Al on Si's site next to Ga on Si's site in diamond cubic Si (space group Fd-3m) (charge -1, spin 1/2, about C3v symmetry, nucleus: Si with 4 Si at 2.35 to 2.36 Å, 3.71 Å from the atom with the most spin, mean of 3 alike) was studied in HSE (remark: the isotropic part lacks core polarization), where its ²⁹Si HFC Axx (principal value of smallest magnitude) equals -16.2 MHz, its ²⁹Si principal hyperfine coupling constant (intermediate in magnitude) equals -16.9 MHz and its largest-magnitude principal value of the ²⁹Si hyperfine tensor equals -28.6 MHz.